First-principles data

At the LAK level, NiAs-type SnCu in P63/mmc, No. 194 shows a N(E) within ~0.2 eV of EF of 0.313 states/eV per atom and an average Fermi velocity of 11.51 10⁵ m/s. According to WC, Ga2Ir in P4/mmm has a N(E) within ~0.2 eV of EF of 0.450 states/eV per atom. According to PBE+D3(BJ), CuAl in Pm-3m, No. 221 has a N(E) within ~0.2 eV of EF of 0.307 states/eV per atom. According to GGA-PBE, NbZrSr2O6 in P4/mmm, No. 123 has a N(E) within ~0.2 eV of EF of 0.210 states/eV per atom.